- Ag2In2SeS3 (Pm): DFT (LDA) (remark: doubtful: it includes the strain energy of another functional's geometry) formation energy -0.37 eV/atom
- MgCu2O4 (I41/a): DFT (LDA) (remark: doubtful: it includes the strain energy of another functional's geometry) formation energy -1.45 eV/atom
- TaVMoP3 (Cm): DFT (LDA) (remark: doubtful: it includes the strain energy of another functional's geometry) formation energy -0.87 eV/atom
- Ga4Bi2AsSb (P3m1): hybrid DFT (HSE06) formation energy -0.14 eV/atom
- CsLuO2 (P63/mmc): r2SCAN+D3(BJ)-ATM formation energy -2.92 eV/atom
- Ge5Si3 (R3m): DFT (LDA) (remark: doubtful: it includes the strain energy of another functional's geometry) formation energy 0.03 eV/atom
- BaAuSi2P3 (P21/m): DFT (r2SCAN) formation energy -0.56 eV/atom
- Zr2MgAl (Pmmm): DFT (r2SCAN) formation energy -0.22 eV/atom
- As2S2Se (Pnnm): DFT (PBEsol) formation energy -0.06 eV/atom
- Sr2AuAs (Fm-3m): DFT (r2SCAN) formation energy -1.12 eV/atom
- BaAu (P63/mmc): DFT (r2SCAN) formation energy -0.69 eV/atom
- CuNiSi4 (R-3m): DFT (PBEsol) formation energy -0.16 eV/atom